Computed values

formula & symmetry & theory & result \\
\hline
tetragonal silver tetrafluoroaurate & I4/mcm, tetragonal & r²SCAN & average on-site force constant of Ag 56 N/m; average on-site force constant of Au 531 N/m; average on-site force constant of F 127 N/m \\
trigonal Si1 Te3 Y1 & P$\bar{3}$1m, trigonal & r²SCAN+rVV10 & average on-site force constant of Y 105 N/m; average on-site force constant of Si 206 N/m; average on-site force constant of Te 97 N/m \\
tetragonal As2 Eu4 O1 & I4/mmm, tetragonal & r²SCAN+rVV10 & average on-site force constant of Eu 80 N/m; average on-site force constant of As 68 N/m; average on-site force constant of O 109 N/m \\
tetragonal Co1 Mg14 O16 Zn1 & P4/mmm, tetragonal & r²SCAN+U & average on-site force constant of Mg 189 N/m; average on-site force constant of Zn 156 N/m; average on-site force constant of Co 200 N/m; average on-site force constant of O 194 N/m \\
orthorhombic Ba1 S3 Sn1 & Pnma, orthorhombic & r²SCAN+rVV10 & average on-site force constant of Ba 78 N/m; average on-site force constant of Sn 162 N/m; average on-site force constant of S 103 N/m \\
monoclinic Cu2 Mg1 S1 Se3 Si1 & Cm, monoclinic & r²SCAN & average on-site force constant of Cu 63 N/m; average on-site force constant of Mg 90 N/m; average on-site force constant of Si 239 N/m; average on-site force constant of Se 147 N/m; average on-site force constant of S 163 N/m \\
Ca6Co(CN2)2N3 & P21212 & r²SCAN & average on-site force constant of Ca 119 N/m; average on-site force constant of Co 222 N/m; average on-site force constant of C 859 N/m; average on-site force constant of N 337 N/m \\
Ba3Zn3(TeO6)(PO4)2 & P321 & r²SCAN & average on-site force constant of Ba 103 N/m; average on-site force constant of Zn 183 N/m; average on-site force constant of P 998 N/m; average on-site force constant of Te 740 N/m; average on-site force constant of O 278 N/m \\
Gd2MoO6 & I41/acd & r²SCAN & average on-site force constant of Gd 214 N/m; average on-site force constant of Mo 851 N/m; average on-site force constant of O 219 N/m \\
tetragonal Ag2 Ca1 O12 V4 & P4/nbm, tetragonal & r²SCAN & average on-site force constant of Ag 61 N/m; average on-site force constant of Ca 100 N/m; average on-site force constant of V 739 N/m; average on-site force constant of O 241 N/m \\
GaAsSeS3 & P1 & r²SCAN+rVV10 & average on-site force constant of Ga 175 N/m; average on-site force constant of As 292 N/m; average on-site force constant of Se 128 N/m; average on-site force constant of S 140 N/m \\
BaBi2O4 & C2/m & r²SCAN+rVV10 & average on-site force constant of Ba 105 N/m; average on-site force constant of Bi 272 N/m; average on-site force constant of O 147 N/m \\